Relaxed structures from a DFT study of C on Si's site near the interface of SiO2 on 4H-SiC(11-20)

They can include metastable forms and reference structures, such as a clean host or a free molecule. Learned potentials proposed many of the starting structures, and made any amorphous part.

A periodic cell (C81H4O57Si105, charge -2), relaxed in r2SCAN:
247
Lattice="10.6618 0 0 0 10.0772 0 0.455 0.5969 26.1351" pbc="T T T"
C 8.123 2.138 0.517
Si 2.825 0.179 0.629
C 2.844 2.103 0.59
C 6.436 9.546 0.616
Si 8.139 0.235 0.715
Si 4.598 5.21 0.733
C 4.574 7.102 0.657
C 10.07 7.246 0.73
Si 6.367 7.648 0.663
Si 1.041 2.662 0.783
Si 6.349 2.753 0.783
C 0.96 4.557 0.775
C 6.364 4.624 0.816
Si 9.943 5.375 0.782
C 1.104 9.538 0.752
Si 1.194 7.693 0.891
Si 9.04 2.757 2.147
Si 0.146 0.196 2.231
Si 5.466 0.183 2.171
Si 3.721 2.698 2.203
C 3.715 4.58 2.248
C 7.292 7.135 2.207
Si 9.068 7.793 2.235
C 3.693 9.642 2.194
C 9.034 9.682 2.221
C 0.14 2.08 2.264
C 5.483 2.069 2.265
C 9.055 4.647 2.252
Si 1.944 5.186 2.298
Si 7.272 5.248 2.329
Si 3.741 7.736 2.26
C 2.005 7.058 2.365
C 2.817 2.085 3.746
C 8.148 2.109 3.71
C 6.37 9.649 3.719
Si 2.821 0.193 3.759
Si 8.141 0.223 3.758
Si 1.034 2.707 3.808
Si 6.374 2.733 3.806
C 1.057 4.587 3.816
C 6.393 4.611 3.83
Si 4.627 5.22 3.811
Si 9.943 5.227 3.801
C 4.634 7.124 3.773
C 9.94 7.136 3.77
Si 1.058 7.739 3.829
Si 6.399 7.761 3.759
C 1.047 9.631 3.761
Si 0.146 0.191 5.313
Si 5.483 0.203 5.3
C 0.142 2.075 5.321
C 5.489 2.106 5.337
Si 3.709 2.714 5.318
Si 9.032 2.716 5.289
C 3.74 4.599 5.346
C 9.063 4.577 5.283
C 1.95 7.121 5.343
C 7.275 7.146 5.272
Si 3.725 7.74 5.321
Si 9.04 7.761 5.311
C 3.707 9.635 5.294
C 9.027 9.653 5.289
Si 1.948 5.22 5.363
Si 7.327 5.265 5.44
Si 2.803 0.184 6.844
Si 8.127 0.193 6.839
C 2.793 2.075 6.836
C 8.126 2.08 6.827
Si 9.845 5.248 6.843
C 4.603 7.114 6.848
C 9.949 7.135 6.823
Si 6.389 7.729 6.82
C 1.027 9.636 6.849
C 6.36 9.622 6.83
Si 1.012 2.719 6.868
Si 6.37 2.753 6.911
C 1.016 4.598 6.86
Si 4.652 5.216 6.924
Si 1.045 7.743 6.866
C 6.462 4.649 6.954
C 7.625 5.452 7.714
C 7.321 6.92 8.246
C 8.879 4.655 8.318
Si 9.027 7.719 8.348
C 5.453 2.05 8.408
C 10.747 2.097 8.396
Si 3.682 2.69 8.385
Si 8.949 2.752 8.386
C 3.672 4.571 8.408
Si 1.898 5.202 8.402
C 1.915 7.103 8.398
Si 3.697 7.712 8.384
C 3.68 9.606 8.376
C 9.002 9.613 8.369
Si 5.463 10.236 8.383
Si 10.768 10.267 8.384
C 2.757 2.047 9.902
C 8.083 2.046 9.92
Si 0.978 2.692 9.941
C 0.956 4.575 9.924
Si 9.806 5.204 9.884
C 4.573 7.053 9.898
C 9.894 7.099 9.909
Si 6.385 7.565 9.852
Si 1.005 7.715 9.923
C 6.346 9.525 9.889
C 0.99 9.615 9.923
Si 2.772 10.23 9.91
Si 8.095 10.228 9.904
Si 6.31 2.722 9.963
Si 4.592 5.148 9.954
C 6.25 4.505 10.084
Si 3.642 2.652 11.439
Si 8.964 2.674 11.449
C 7.261 7.051 11.445
Si 3.684 7.672 11.413
Si 9.015 7.706 11.446
C 3.65 9.562 11.448
C 8.981 9.597 11.449
Si 5.425 10.189 11.436
C 5.405 1.991 11.496
C 10.74 2.061 11.509
C 3.615 4.532 11.481
C 8.989 4.555 11.461
Si 7.189 5.144 11.451
Si 1.868 5.183 11.472
C 1.897 7.08 11.457
Si 10.753 10.24 11.465
C 2.697 2.001 12.924
C 4.62 6.996 12.899
Si 6.36 7.692 12.935
C 8.049 2.017 12.998
Si 6.287 2.651 13.034
Si 4.557 5.114 13
Si 9.897 5.2 12.964
C 9.921 7.085 13.002
Si 1.04 7.715 13
C 0.969 9.592 13.009
C 6.282 9.581 12.986
Si 2.74 10.2 12.978
Si 8.054 10.197 12.975
Si 0.981 2.7 13.056
C 6.337 4.529 13.078
C 1.026 4.596 13.06
Si 3.531 2.561 14.442
Si 8.933 2.702 14.44
Si 3.83 7.644 14.388
C 8.996 4.582 14.494
Si 7.238 5.261 14.522
C 7.229 7.124 14.506
C 2.043 7.177 14.532
Si 8.986 7.671 14.518
C 3.695 9.485 14.472
C 8.957 9.527 14.464
Si 10.665 10.188 14.505
C 5.318 2.003 14.571
C 10.68 2.007 14.586
C 3.681 4.467 14.606
Si 1.951 5.293 14.596
Si 5.421 10.187 14.566
H 8.462 9.908 15.365
H 2.843 2.051 15.646
O 4.723 7.237 15.744
O 0.927 5.038 15.842
O 6.165 9.438 15.84
O 3.029 9.454 15.804
O 5.457 2.675 15.881
O 6.4 5.006 15.918
Si 9.979 5.29 15.911
O 9.667 6.902 15.86
Si 1.755 8.383 15.943
O 0.529 9.442 15.869
O 8.418 2.312 15.977
O 0.308 2.404 16
Si 4.957 4.261 15.986
Si 6.264 7.79 15.96
Si 9.656 2.788 16.936
O 9.573 4.405 17.231
O 4.318 4.581 17.436
O 6.909 7.477 17.436
O 1.639 7.595 17.35
O 9.664 2.056 18.35
Si 1.723 7.796 18.939
Si 7.152 8.122 18.907
Si 4.547 4.277 18.988
O 8.601 8.869 18.973
O 3.304 8.037 19.213
O 5.855 9.071 19.153
O 4.018 2.809 19.328
O 6.115 4.337 19.362
O 0.628 8.926 19.354
O 3.696 10.429 19.639
O 1.395 6.486 19.848
Si 9.306 2.113 19.915
O 3.741 5.322 19.902
Si 4.403 9.022 19.854
Si 9.828 9.209 19.998
O 7.757 2.46 20.167
O 7.185 7.093 20.151
Si 3.304 1.743 20.273
O 1.714 1.997 20.268
O 9.673 0.659 20.474
O 10.165 3.202 20.742
Si 6.869 3.709 20.651
Si 2.463 5.713 20.801
Si 0.988 2.984 21.323
O 7.742 4.876 21.331
O 1.738 4.411 21.406
O 9.731 8.399 21.385
O 4.597 8.644 21.412
Si 7.177 6.362 21.594
O 5.794 3.265 21.75
O 3.725 1.775 21.829
O 3.021 6.616 22.03
O 5.659 6.359 22.172
Si 4.414 7.373 22.397
Si 5.012 2.221 22.684
O 8.114 7.019 22.733
O 1.022 2.309 22.8
Si 9 8.367 22.822
O 5.931 0.946 22.98
O 8.01 9.602 23.118
Si 7.221 0.687 23.928
O 8.102 2.054 23.919
O 4.421 7.912 23.911
O 4.556 2.919 24.049
O 10.063 3.792 24.047
O 10.15 8.303 23.962
Si 0.88 3.153 24.177
O 2.253 4.033 24.332
O 7.618 4.587 24.432
Si 8.665 3.327 24.758
Si 3.661 3.686 25.142
Si 3.984 8.372 25.392
Si 10.321 9.001 25.41
O 6.497 10.495 25.375
O 4.342 5.117 25.535
Si 7.791 5.817 25.514
O 7.468 7.441 25.454
O 0.983 9.983 25.521
O 3.893 10.012 25.48
O 9.161 10.135 25.515
O 0.782 2.476 25.644
H 6.039 2.912 25.748
O 9.405 5.679 25.666
O 2.491 7.769 25.697
H 1.947 5.548 26.043

A periodic cell (C81H4O57Si105, charge -1, net moment 1 μB), relaxed in r2SCAN:
247
Lattice="10.6618 0 0 0 10.0772 0 0.455 0.5969 26.1351" pbc="T T T"
C 8.101 2.119 0.533
Si 2.803 0.16 0.631
C 2.822 2.085 0.594
C 6.416 9.524 0.626
Si 8.117 0.215 0.724
Si 4.572 5.194 0.747
C 4.55 7.083 0.669
C 10.047 7.226 0.747
Si 6.343 7.627 0.681
Si 1.018 2.64 0.784
Si 6.328 2.73 0.79
C 0.933 4.536 0.796
Si 9.919 5.356 0.807
C 1.083 9.518 0.762
C 6.338 4.601 0.851
Si 1.173 7.673 0.898
Si 0.124 0.175 2.236
Si 5.446 0.155 2.177
Si 3.696 2.674 2.203
Si 9.018 2.734 2.155
C 7.268 7.112 2.236
Si 9.044 7.774 2.249
C 3.671 9.622 2.201
C 9.012 9.662 2.234
C 5.46 2.044 2.272
C 0.117 2.059 2.271
C 3.686 4.558 2.262
C 9.028 4.624 2.288
Si 1.913 5.167 2.311
Si 3.718 7.718 2.266
Si 7.249 5.229 2.356
C 1.981 7.038 2.379
C 2.791 2.065 3.75
C 8.128 2.091 3.726
C 6.353 9.62 3.73
Si 2.798 0.171 3.761
Si 8.123 0.197 3.77
Si 1.011 2.684 3.81
Si 6.347 2.691 3.808
C 1.023 4.566 3.838
Si 4.579 5.205 3.818
Si 9.911 5.218 3.831
C 4.61 7.104 3.785
C 9.915 7.118 3.791
Si 1.034 7.722 3.838
Si 6.379 7.734 3.79
C 1.025 9.612 3.769
C 6.349 4.58 3.874
Si 0.126 0.169 5.318
Si 5.459 0.179 5.294
C 0.122 2.06 5.33
C 5.456 2.07 5.322
Si 3.686 2.692 5.31
Si 9.01 2.693 5.305
C 9.014 4.579 5.339
C 7.252 7.109 5.324
Si 3.702 7.724 5.328
Si 9.016 7.734 5.331
C 3.684 9.615 5.296
C 9.01 9.624 5.3
C 3.707 4.58 5.359
Si 1.908 5.208 5.375
Si 7.251 5.218 5.427
C 1.92 7.102 5.357
Si 2.791 0.169 6.841
Si 8.12 0.165 6.847
C 8.123 2.048 6.831
C 2.784 2.066 6.836
C 4.591 7.104 6.85
C 6.337 9.634 6.816
Si 1.004 2.693 6.873
Si 6.356 2.674 6.88
C 0.976 4.579 6.895
Si 4.634 5.214 6.91
Si 9.834 5.217 6.897
C 9.903 7.109 6.859
Si 1.014 7.726 6.877
Si 6.379 7.735 6.887
C 1.015 9.617 6.852
C 6.45 4.561 7.042
C 5.443 2.044 8.393
C 10.779 2.073 8.406
Si 3.677 2.684 8.375
Si 8.983 2.675 8.385
C 3.677 4.572 8.389
C 8.813 4.559 8.391
C 7.239 4.718 8.397
Si 1.901 5.211 8.404
C 1.915 7.104 8.398
C 7.249 7.239 8.374
Si 3.696 7.723 8.375
Si 8.973 7.736 8.385
C 3.677 9.611 8.376
C 9.027 9.637 8.379
Si 5.458 10.237 8.377
Si 10.783 10.259 8.391
C 6.454 4.556 9.753
C 8.117 2.044 9.928
C 2.777 2.06 9.901
Si 1.001 2.695 9.941
Si 6.35 2.671 9.913
C 0.985 4.58 9.92
Si 4.638 5.209 9.869
Si 9.842 5.215 9.886
C 4.597 7.099 9.89
C 9.911 7.107 9.91
Si 1.017 7.728 9.923
Si 6.386 7.731 9.865
C 1.008 9.622 9.93
C 6.332 9.634 9.931
Si 2.785 10.242 9.913
Si 8.115 10.237 9.911
Si 3.67 2.685 11.419
C 3.716 4.566 11.419
C 9.03 4.575 11.445
Si 1.927 5.213 11.443
Si 7.265 5.214 11.369
C 1.928 7.105 11.45
C 7.278 7.107 11.423
Si 3.708 7.71 11.409
Si 9.043 7.733 11.441
Si 5.439 10.26 11.448
C 5.439 2.073 11.477
C 10.767 2.08 11.509
Si 8.996 2.688 11.45
C 3.675 9.603 11.452
C 9.004 9.618 11.452
Si 10.776 10.257 11.467
C 2.734 2.037 12.905
Si 9.951 5.232 12.945
C 4.647 7.038 12.89
Si 6.384 7.738 12.926
C 8.079 2.047 12.989
Si 6.327 2.694 13.018
C 1.088 4.623 13.029
C 6.378 4.576 12.951
Si 4.599 5.162 12.969
C 9.954 7.113 12.993
Si 1.072 7.743 12.998
C 0.997 9.62 13.008
C 6.302 9.63 12.983
Si 2.764 10.233 12.981
Si 8.08 10.226 12.977
Si 1.018 2.726 13.05
Si 3.566 2.594 14.425
Si 8.969 2.732 14.429
Si 7.286 5.302 14.441
Si 3.859 7.679 14.386
C 9.037 4.611 14.457
C 2.075 7.207 14.525
C 7.261 7.161 14.483
Si 9.02 7.703 14.51
C 3.721 9.522 14.477
C 8.986 9.559 14.463
Si 10.696 10.217 14.505
C 5.355 2.042 14.557
C 10.716 2.038 14.581
C 3.726 4.498 14.57
Si 1.992 5.326 14.578
Si 5.451 10.221 14.57
H 8.494 9.932 15.368
H 2.866 2.086 15.621
O 4.759 7.258 15.729
O 6.436 4.991 15.806
O 0.957 5.053 15.808
O 9.697 6.926 15.844
O 3.06 9.476 15.808
O 6.199 9.463 15.833
O 5.452 2.687 15.884
Si 10.01 5.315 15.893
Si 1.782 8.406 15.949
O 0.559 9.467 15.864
O 8.443 2.347 15.958
O 0.332 2.427 15.996
Si 4.986 4.285 15.965
Si 6.297 7.814 15.954
Si 9.675 2.812 16.932
O 9.598 4.433 17.207
O 1.656 7.607 17.344
O 4.38 4.63 17.416
O 6.938 7.477 17.419
O 9.665 2.08 18.341
Si 1.725 7.8 18.939
Si 7.165 8.109 18.904
Si 4.559 4.3 18.976
O 8.605 8.869 18.973
O 5.861 9.044 19.145
O 3.297 8.067 19.219
O 3.963 2.854 19.298
O 0.623 8.921 19.35
O 6.123 4.311 19.36
O 3.758 10.462 19.616
O 1.405 6.478 19.831
Si 9.317 2.121 19.912
O 3.772 5.366 19.879
Si 4.413 9.034 19.855
Si 9.829 9.211 20
O 7.201 7.07 20.138
O 7.767 2.452 20.174
Si 3.305 1.757 20.251
O 1.707 1.964 20.263
O 9.686 0.666 20.461
O 10.179 3.212 20.732
Si 6.873 3.697 20.658
Si 2.481 5.713 20.782
Si 1.001 2.977 21.309
O 7.739 4.866 21.34
O 1.781 4.39 21.372
O 9.726 8.41 21.392
O 4.594 8.656 21.416
Si 7.176 6.354 21.59
O 3.718 1.793 21.811
O 5.8 3.253 21.758
O 3.019 6.617 22.02
O 5.656 6.366 22.161
Si 4.41 7.376 22.39
Si 4.999 2.217 22.682
O 8.109 7.011 22.732
O 1.016 2.318 22.796
Si 8.988 8.362 22.824
O 5.902 0.933 22.995
O 7.991 9.59 23.13
Si 7.194 0.67 23.936
O 8.076 2.037 23.938
O 4.407 7.896 23.915
O 4.532 2.914 24.048
O 10.13 8.285 23.973
O 10.038 3.778 24.058
Si 0.859 3.146 24.178
O 2.227 4.034 24.35
O 7.589 4.569 24.46
Si 8.643 3.309 24.769
Si 3.638 3.675 25.143
Si 3.964 8.352 25.393
Si 10.3 8.981 25.419
O 6.476 10.469 25.388
Si 7.768 5.794 25.541
O 7.448 7.416 25.48
O 0.964 9.959 25.533
O 3.871 9.992 25.487
O 9.144 10.117 25.53
O 0.762 2.459 25.643
O 4.324 5.1 25.552
O 9.379 5.648 25.701
O 2.473 7.746 25.71
H 6.015 2.895 25.756
H 1.914 5.535 26.063

A periodic cell (C81H4O57Si105, charge -1, net moment 1 μB), relaxed in r2SCAN:
247
Lattice="10.6618 0 0 0 10.0772 0 0.455 0.5969 26.1351" pbc="T T T"
C 8.121 2.135 0.52
Si 2.823 0.176 0.625
C 2.843 2.099 0.59
C 6.436 9.542 0.614
Si 8.138 0.232 0.712
Si 4.593 5.209 0.727
C 4.571 7.099 0.658
C 10.069 7.243 0.733
Si 6.362 7.646 0.66
Si 1.039 2.657 0.776
Si 6.348 2.746 0.777
C 0.956 4.553 0.777
C 6.359 4.618 0.816
Si 9.942 5.373 0.781
C 1.103 9.535 0.753
Si 1.193 7.691 0.888
Si 9.04 2.752 2.14
Si 0.145 0.193 2.227
Si 5.465 0.176 2.167
Si 3.717 2.692 2.197
C 3.709 4.575 2.247
C 7.289 7.132 2.212
Si 9.067 7.793 2.231
C 3.692 9.639 2.196
C 9.033 9.68 2.224
C 0.14 2.078 2.264
C 5.48 2.062 2.264
C 9.052 4.643 2.26
Si 1.937 5.184 2.294
Si 7.272 5.247 2.313
Si 3.739 7.734 2.255
C 2.003 7.055 2.368
C 2.817 2.083 3.748
C 8.149 2.109 3.714
C 6.371 9.645 3.724
Si 2.821 0.19 3.757
Si 8.143 0.219 3.758
Si 1.034 2.702 3.803
Si 6.37 2.709 3.797
C 1.053 4.584 3.822
C 6.374 4.595 3.816
Si 4.607 5.221 3.8
Si 9.941 5.232 3.801
C 4.632 7.122 3.775
C 9.938 7.136 3.773
Si 1.058 7.739 3.826
Si 6.398 7.759 3.759
C 1.047 9.63 3.763
Si 0.145 0.189 5.311
Si 5.485 0.195 5.304
C 0.14 2.077 5.321
C 5.492 2.106 5.342
Si 3.708 2.708 5.315
Si 9.03 2.713 5.292
C 3.743 4.597 5.349
C 9.046 4.596 5.304
Si 7.283 5.239 5.344
C 1.946 7.12 5.346
C 7.276 7.129 5.28
Si 3.723 7.742 5.318
Si 9.042 7.758 5.309
C 3.707 9.636 5.296
C 9.027 9.648 5.292
Si 1.95 5.222 5.359
Si 2.805 0.183 6.845
Si 8.131 0.185 6.841
C 2.795 2.075 6.837
C 8.131 2.077 6.828
Si 9.907 5.235 6.843
C 4.601 7.118 6.849
C 9.941 7.125 6.829
Si 6.386 7.715 6.829
C 6.366 9.611 6.835
Si 1.015 2.704 6.869
Si 6.381 2.749 6.909
C 1.027 4.589 6.868
Si 4.65 5.229 6.919
Si 1.044 7.745 6.869
C 1.025 9.636 6.851
C 6.503 4.682 6.965
C 7.474 5.367 8.004
C 8.86 4.678 8.315
C 7.305 6.915 8.287
C 5.459 2.061 8.403
C 10.748 2.099 8.399
Si 3.684 2.69 8.386
Si 8.952 2.746 8.385
C 3.687 4.574 8.403
Si 1.911 5.209 8.41
C 1.918 7.107 8.399
Si 3.7 7.722 8.387
Si 9.028 7.71 8.362
C 3.683 9.613 8.378
C 9 9.606 8.371
Si 5.466 10.24 8.383
Si 10.768 10.265 8.389
C 2.763 2.054 9.902
C 8.091 2.055 9.919
Si 0.985 2.694 9.947
C 0.965 4.579 9.921
Si 9.823 5.218 9.895
C 4.578 7.065 9.9
C 9.903 7.107 9.914
Si 6.378 7.602 9.876
Si 1.014 7.724 9.93
C 6.349 9.544 9.893
C 0.995 9.622 9.925
Si 2.777 10.238 9.915
Si 8.102 10.234 9.91
Si 6.316 2.72 9.965
Si 4.596 5.161 9.956
C 6.271 4.519 10.057
Si 3.647 2.66 11.443
C 7.266 7.065 11.446
Si 3.688 7.684 11.422
Si 5.429 10.203 11.445
C 5.413 2.007 11.493
C 10.748 2.069 11.51
Si 8.973 2.68 11.455
C 3.629 4.541 11.477
C 8.997 4.563 11.454
Si 1.878 5.192 11.477
Si 7.199 5.157 11.455
C 1.904 7.088 11.459
Si 9.022 7.718 11.455
C 3.655 9.574 11.451
C 8.987 9.607 11.451
Si 10.76 10.248 11.472
C 2.705 2.011 12.924
C 4.625 7.007 12.902
Si 6.364 7.704 12.945
C 8.056 2.027 12.996
Si 6.295 2.661 13.039
Si 4.563 5.126 13.006
Si 9.907 5.21 12.967
C 9.927 7.095 13.003
Si 1.046 7.724 13.008
C 0.975 9.601 13.011
C 6.287 9.594 12.988
Si 2.745 10.21 12.986
Si 8.06 10.207 12.982
Si 0.989 2.708 13.062
C 6.344 4.541 13.066
C 1.036 4.604 13.058
Si 3.538 2.57 14.446
Si 8.942 2.711 14.443
Si 3.834 7.654 14.395
C 9.003 4.591 14.489
Si 7.247 5.271 14.519
C 7.235 7.134 14.507
C 2.048 7.186 14.534
Si 8.992 7.681 14.524
C 3.699 9.495 14.477
C 8.963 9.536 14.467
Si 10.671 10.197 14.512
C 5.326 2.013 14.573
C 10.688 2.017 14.589
C 3.689 4.476 14.605
Si 1.958 5.303 14.601
Si 5.426 10.196 14.575
H 8.468 9.916 15.369
H 2.846 2.057 15.645
O 4.73 7.244 15.744
O 0.931 5.041 15.839
O 6.172 9.445 15.841
O 3.035 9.461 15.806
O 5.457 2.68 15.883
O 6.406 5.007 15.907
Si 9.985 5.296 15.915
O 9.674 6.908 15.858
O 0.535 9.448 15.87
O 8.422 2.319 15.974
O 0.311 2.412 16.001
Si 4.961 4.269 15.994
Si 6.27 7.797 15.969
Si 1.76 8.389 15.953
Si 9.657 2.792 16.942
O 9.573 4.411 17.228
O 4.325 4.591 17.44
O 6.916 7.48 17.438
O 1.645 7.596 17.352
O 9.664 2.058 18.351
Si 1.727 7.791 18.945
Si 7.155 8.125 18.913
Si 4.549 4.272 18.993
O 8.604 8.87 18.973
O 3.31 8.024 19.216
O 5.854 9.071 19.152
O 4.031 2.794 19.312
O 6.117 4.337 19.365
O 0.632 8.922 19.355
O 3.683 10.419 19.641
O 1.395 6.479 19.849
Si 9.307 2.111 19.919
O 3.736 5.302 19.913
Si 4.403 9.019 19.855
Si 9.832 9.207 19.999
O 7.756 2.455 20.168
O 7.187 7.095 20.155
Si 3.305 1.742 20.264
O 1.717 2.011 20.259
O 9.68 0.658 20.474
O 10.162 3.202 20.745
Si 6.872 3.707 20.652
Si 2.459 5.708 20.807
Si 0.986 2.986 21.321
O 7.746 4.874 21.332
O 1.728 4.415 21.424
O 9.73 8.395 21.385
O 4.601 8.643 21.414
Si 7.178 6.358 21.595
O 3.725 1.78 21.822
O 5.802 3.264 21.756
O 3.021 6.616 22.033
O 5.661 6.354 22.174
Si 4.416 7.369 22.393
Si 5.011 2.218 22.677
O 8.114 7.012 22.74
O 1.021 2.302 22.799
Si 8.999 8.361 22.819
O 5.924 0.939 22.981
O 8.01 9.595 23.125
Si 7.215 0.68 23.922
O 8.098 2.045 23.924
O 4.425 7.905 23.912
O 4.555 2.909 24.05
O 10.148 8.295 23.963
O 10.062 3.789 24.051
Si 0.878 3.146 24.172
O 2.248 4.03 24.338
O 7.612 4.58 24.434
Si 8.663 3.321 24.751
Si 3.659 3.681 25.135
Si 3.982 8.368 25.386
Si 10.321 8.997 25.405
O 6.495 10.49 25.377
O 4.339 5.112 25.537
Si 7.788 5.813 25.507
O 7.465 7.436 25.459
O 0.986 9.976 25.523
O 3.892 10.008 25.482
O 9.165 10.132 25.52
O 0.779 2.47 25.643
H 6.034 2.903 25.747
O 9.399 5.673 25.674
O 2.492 7.763 25.701
H 1.941 5.546 26.044

A periodic cell (C81H4O57Si105, charge +1, net moment 1 μB), relaxed in r2SCAN:
247
Lattice="10.6618 0 0 0 10.0772 0 0.455 0.5969 26.1351" pbc="T T T"
C 8.103 2.119 0.53
Si 2.803 0.163 0.618
C 2.826 2.086 0.592
C 6.417 9.526 0.618
Si 8.118 0.218 0.712
Si 4.574 5.196 0.733
C 4.55 7.084 0.666
C 10.049 7.228 0.744
Si 6.341 7.63 0.666
Si 1.022 2.64 0.767
Si 6.331 2.731 0.778
C 0.935 4.537 0.79
C 6.34 4.602 0.846
Si 9.923 5.36 0.789
C 1.085 9.52 0.756
Si 1.174 7.676 0.886
Si 9.021 2.735 2.134
Si 0.124 0.178 2.22
Si 5.446 0.157 2.161
Si 3.697 2.676 2.188
C 7.269 7.115 2.232
Si 3.717 7.72 2.249
Si 9.046 7.778 2.232
C 3.673 9.624 2.199
C 9.012 9.664 2.232
C 5.461 2.046 2.272
C 0.12 2.062 2.265
C 3.689 4.559 2.26
C 9.03 4.626 2.28
Si 1.916 5.17 2.295
Si 7.252 5.232 2.337
C 1.981 7.04 2.376
Si 2.798 0.174 3.746
C 2.795 2.067 3.749
C 8.13 2.092 3.724
C 6.353 9.623 3.731
Si 8.124 0.199 3.754
Si 1.013 2.685 3.794
Si 6.351 2.692 3.79
C 1.027 4.567 3.833
Si 4.577 5.207 3.802
Si 9.918 5.22 3.806
C 4.609 7.105 3.782
C 9.915 7.119 3.789
Si 1.035 7.725 3.822
Si 6.375 7.736 3.765
C 1.026 9.615 3.766
C 6.349 4.58 3.873
Si 0.131 0.171 5.304
Si 5.457 0.177 5.28
C 0.122 2.061 5.326
C 5.461 2.084 5.331
Si 3.676 2.692 5.3
Si 9.016 2.691 5.281
C 9.019 4.578 5.327
C 7.252 7.106 5.319
Si 3.696 7.727 5.307
Si 9.022 7.738 5.314
C 3.685 9.619 5.296
C 9.01 9.627 5.3
C 3.708 4.58 5.359
Si 1.905 5.212 5.361
Si 7.269 5.215 5.393
C 1.919 7.105 5.354
Si 2.789 0.17 6.834
Si 8.126 0.165 6.833
C 2.78 2.067 6.837
C 8.122 2.06 6.833
C 4.587 7.101 6.847
Si 6.345 7.742 6.822
C 6.343 9.633 6.827
Si 1 2.694 6.86
Si 6.353 2.654 6.875
C 0.97 4.58 6.893
Si 4.601 5.211 6.909
Si 9.84 5.215 6.864
C 9.906 7.107 6.858
Si 1.026 7.73 6.87
C 1.012 9.621 6.852
C 6.47 4.612 7.075
C 5.444 2.057 8.393
C 10.767 2.088 8.406
Si 3.66 2.683 8.374
Si 8.98 2.657 8.384
C 3.664 4.572 8.389
C 8.772 4.612 8.391
C 7.236 4.788 8.396
Si 1.887 5.213 8.403
C 1.916 7.106 8.399
C 7.248 7.309 8.376
Si 3.691 7.728 8.376
Si 9.044 7.743 8.386
C 3.676 9.614 8.377
C 9.013 9.636 8.38
Si 5.448 10.237 8.376
Si 10.787 10.258 8.39
C 6.473 4.607 9.719
C 2.773 2.062 9.9
C 8.115 2.057 9.928
Si 6.348 2.652 9.917
C 0.98 4.581 9.921
Si 4.606 5.207 9.869
Si 9.848 5.214 9.919
C 4.593 7.096 9.895
C 9.914 7.104 9.915
Si 1.029 7.732 9.931
Si 6.352 7.738 9.931
C 1.004 9.626 9.93
C 6.338 9.633 9.92
Si 2.783 10.244 9.919
Si 8.121 10.237 9.925
Si 0.997 2.696 9.954
Si 3.661 2.687 11.427
C 3.718 4.567 11.419
Si 7.283 5.212 11.401
C 7.277 7.104 11.431
Si 3.702 7.713 11.431
C 5.444 2.088 11.467
C 10.769 2.081 11.512
Si 9.003 2.687 11.472
C 9.035 4.575 11.457
Si 1.924 5.217 11.455
C 1.927 7.109 11.454
Si 9.049 7.737 11.461
C 3.675 9.607 11.453
C 9.004 9.622 11.456
Si 5.436 10.259 11.459
Si 10.78 10.259 11.481
C 2.738 2.039 12.906
C 6.38 4.578 12.95
C 4.646 7.04 12.897
C 8.083 2.049 12.993
Si 6.334 2.697 13.033
C 1.093 4.624 13.034
Si 4.598 5.164 12.986
Si 9.959 5.235 12.969
C 9.953 7.116 12.997
Si 1.074 7.746 13.016
Si 6.379 7.74 12.953
C 0.997 9.622 13.011
C 6.301 9.635 12.984
Si 2.763 10.236 12.995
Si 8.081 10.229 12.995
Si 1.02 2.728 13.066
Si 3.568 2.596 14.436
Si 8.975 2.734 14.445
Si 3.856 7.682 14.404
C 9.039 4.613 14.465
Si 7.292 5.305 14.457
C 2.074 7.208 14.532
C 7.262 7.163 14.49
Si 9.021 7.705 14.529
C 3.719 9.525 14.485
C 8.987 9.561 14.47
Si 10.698 10.22 14.52
C 5.357 2.043 14.561
C 10.721 2.04 14.589
C 3.729 4.499 14.574
Si 1.997 5.329 14.595
Si 5.448 10.223 14.587
H 8.497 9.934 15.377
H 2.861 2.08 15.623
O 4.762 7.256 15.731
O 0.957 5.047 15.811
O 6.436 4.984 15.804
O 9.703 6.924 15.846
O 3.061 9.474 15.811
O 6.203 9.461 15.833
O 5.449 2.685 15.882
Si 10.013 5.313 15.914
O 0.561 9.465 15.867
O 8.443 2.343 15.96
O 0.331 2.43 15.997
Si 4.986 4.284 15.986
Si 6.298 7.813 15.978
Si 1.783 8.404 15.973
Si 9.674 2.803 16.951
O 9.593 4.426 17.213
O 4.373 4.63 17.423
O 6.949 7.467 17.423
O 1.653 7.595 17.351
O 9.669 2.063 18.347
Si 7.169 8.103 18.919
Si 4.553 4.295 18.991
Si 1.724 7.794 18.955
O 8.608 8.861 18.969
O 5.859 9.031 19.133
O 3.297 8.062 19.214
O 3.956 2.847 19.29
O 0.622 8.917 19.347
O 6.12 4.309 19.358
O 3.764 10.456 19.619
O 1.4 6.472 19.842
Si 9.312 2.107 19.923
O 3.766 5.362 19.888
Si 4.415 9.026 19.855
Si 9.829 9.202 20.003
O 7.203 7.065 20.149
Si 3.3 1.75 20.248
O 7.761 2.443 20.163
O 1.701 1.956 20.257
O 9.68 0.654 20.471
O 10.172 3.203 20.735
Si 6.874 3.689 20.654
Si 2.474 5.705 20.794
Si 0.997 2.968 21.305
O 7.743 4.854 21.341
O 1.776 4.38 21.382
O 9.721 8.392 21.389
O 4.601 8.642 21.413
Si 7.178 6.339 21.596
O 3.708 1.794 21.81
O 5.801 3.245 21.754
O 3.018 6.608 22.031
O 5.659 6.349 22.169
Si 4.413 7.362 22.385
Si 4.995 2.21 22.672
O 8.109 6.994 22.747
O 1.012 2.305 22.794
Si 8.986 8.346 22.819
O 5.894 0.922 22.991
O 7.992 9.575 23.14
Si 7.187 0.66 23.921
O 8.072 2.025 23.939
O 4.418 7.889 23.913
O 4.541 2.905 24.049
O 10.132 8.274 23.971
O 10.038 3.777 24.059
Si 0.858 3.137 24.167
O 2.223 4.028 24.354
O 7.582 4.561 24.459
Si 8.641 3.304 24.748
Si 3.642 3.673 25.126
Si 3.965 8.351 25.377
Si 10.304 8.98 25.403
O 6.474 10.469 25.386
Si 7.769 5.795 25.522
O 7.449 7.418 25.479
O 0.973 9.953 25.53
O 3.874 9.99 25.486
O 9.154 10.117 25.533
O 0.76 2.455 25.642
O 4.323 5.098 25.551
O 9.378 5.651 25.694
O 2.477 7.742 25.711
H 6.009 2.886 25.756
H 1.916 5.533 26.054
